DFT results

La₂MgNi₂ (P4/mbm, no. 127), r2SCAN-relaxed structure
functional: DFT-r2SCAN
average Fermi velocity: 3.86 ×10⁵ m/s

anatase TiO₂ supercell of 8 formula units with 1 Al and 1 Ta substituting for Ti, lowest-energy configuration found, relaxed to zero stress, space group P-42m
functional: r2SCAN+rVV10
remark: not checked against measurements
average length of the bonds to titanium: 1.945 Å
shortest nearest-neighbour bond length at Ti sites: 1.886 Å
effective co-ordination number of titanium: 5.9
maximum atomic displacement of Ti relative to its ideal position: 0.05 Å
average length of the bonds to aluminum: 1.906 Å
shortest nearest-neighbour bond length at Al sites: 1.889 Å

oxygen vacancy in amorphous indium–gallium–zinc oxide (In:Ga:Zn atomic ratio 4:1:1), site-averaged, E_F at the CBM, relative to ½O₂
functional: DD-PBE0
remark: a learned potential made the glass; not checked against measurements
formation energy of the defect in the +2 charge state: 3.30 eV

TiPt₈ (I4/mmm, no. 139)
functional: DFT-PBEsol
remark: not checked against measurements
a-axis ρ₀λ figure of merit in the constant-mean-free-path approximation: 7.65 ×10⁻¹⁶ Ω m²
resistivity–mean free path product for transport along c, constant-λ approximation: 6.83 ×10⁻¹⁶ Ω m²
direction-averaged ρ₀λ product (constant mean free path approximation): 7.36 ×10⁻¹⁶ Ω m²

amorphous HfO₂ layer between (001)-oriented Ti₃AlC electrodes, O atom (bonded to 1 Al at 1.87 Å and 2 Hf at 2.10 to 2.11 Å; bonded to the added Al; 2.0 Å into the amorphous HfO2 from the electrode's outer plane) at Al on Ti's site (in the electrode's outer plane) in a stack
functional: PBEsol ΔSCF on r2SCAN geometries
remark: atoms' shifts narrowly missed their lab check; one small model of the interface; the stack's own moments are left out; the shift's zero is unsure by a few tenths of an eV
O 1s binding energy shift with respect to the average in defect-free amorphous HfO₂ at 3–5.5 Å from the metal: -0.02 eV
initial-state binding-energy shift ΔE_init of O 1s w.r.t. the site average in pristine a-HfO₂ at a distance of 3 to 5.5 Å from the metal: 0.13 eV
final-state term of ΔE_B(O 1s) relative to the mean E_B at 3–5.5 Å from the metal in defect-free amorphous HfO₂: -0.15 eV

+2 charge state of the peroxide created when holes self-trap in an amorphous InGaZnO₄ model cooled at 270 K/ps, on atoms within a few Å of an O site at the top of the valence band, originally bonded to Zn at 1.94 Å, Zn at 1.99 Å, Zn at 2.00 Å, In at 2.22 Å, Fermi level at the conduction band minimum, against the perfect film
functional: DFT-HSE06
remark: a learned potential made the glass; not checked against measurements, and a related check on crystals missed; one site in one model
formation energy of the defect in the +2 charge state: 3.46 eV

2H-MoS₂, interstitial Ni atom
functional: DFT-HSE06
remark: a lower state may be missing; less sure for a partly filled d or f shell; this method missed its lab check
ε(+1/0) − E_v: 0.49 eV
E_c − ε(+1/0): 0.96 eV

wurtzite GaN with Lu on 8.33% of the cation sites, (0001) film at 0% biaxial strain, one quasi-random Ga44Lu4N48 cell, single domain
functional: r2SCAN+rVV10
remark: not checked against measurements
elastic tensor component C11: 330 GPa
elastic tensor component C12: 137 GPa
elastic tensor component C13: 109 GPa
elastic tensor component C33: 342 GPa
elastic tensor component C44: 88 GPa